(100)-oriented TiO2/HfO2 superlattice in the rutile structure, period of 2 + 2 cation planes, relaxed to zero stress, Pc symmetry, axes referred to ideal rutile | PBEsol on r²SCAN+rVV10 geometries (remark: not checked against measurements) | average Born effective charge of O along the a axis: -2.84 e | average Born effective charge of O along the b axis: -2.88 e | average c-axis Born charge of oxygen: -3.11 e
interstitial H in amorphous In-Ga-Zn oxide (In:Ga:Zn = 1:3:6), mean over sites | DFT (r2SCAN) (remark: a learned potential made the glass; not checked against measurements) | lowest one-hop O–O proton transfer barrier, q = +1: 0.68 eV
gas-phase dissociation GaHEt⁻ → GaH⁻ + C2H5 | ωB97M-V//ωB97X-D3(BJ) (remark: not checked against measurements) | dissociation energy at 0 K: 2.25 eV
am-Ga2O3, O atom (bonded to 3 Ga; 3.97 Å from the defect) at interstitial H (charge +1; as a hydroxyl; nearest metals Ga at 2.5 Å, Ga at 2.6 Å, Ga at 2.6 Å, Ga at 3.2 Å and Ga at 3.3 Å) | DFT (r2SCAN) (remark: such values missed their lab check; a learned potential made the glass) | ¹⁷O C_Q: 5.94 MHz | EFG asymmetry parameter η: 0.32
bulk Si (Fd-3m) containing Sb_Si defects at a site fraction of 0.781% (3.9×10²⁰ cm⁻³), regularly spaced neutral dopants, constrained to the pristine r2SCAN cell, no SO coupling | TASK on r²SCAN geometries (remark: the same calculation in HSE06 missed its lab check) | optical effective mass for the same electron doping modeled by a rigid Fermi-level shift in the undoped host: 0.318 m_0 | unscreened plasma frequency ħω_p (rigid-band model of the undoped host, same electron density): 1.30 eV
gas-phase oxygen transfer Ir(EtCp) + N2O → IrO(EtCp) + N2 | PW6B95-D3(BJ)//ωB97X-D3(BJ) (remark: the same calculation in ωB97M-V missed its lab check on activation energies; strong spin-orbit coupling is left out) | transition-state enthalpy relative to the separated reactants at 298 K for the triplet pathway: -123.9 kJ mol⁻¹
F_i defect in amorphous In-Ga-Zn oxide, cation ratio In:Ga:Zn = 3:1:1, mean over 6 sites with 3 In around the defect's anion, Fermi level at the conduction band minimum, against ½F2 | hybrid DFT (HSE06) (remark: a learned potential made the glass; not checked against measurements) | formation energy in charge state -1: -2.86 eV
GaN, Zn-on-Ga substitution (Zn_Ga), M_tot = 1 μ_B at q = 0, M_tot = 0 μ_B at q = -1 | hybrid DFT (HSE06) (remark: such barriers missed their lab check, and real ones can be far lower) | classical electron capture barrier at charge 0 from the configuration coordinate diagram: 1.65 eV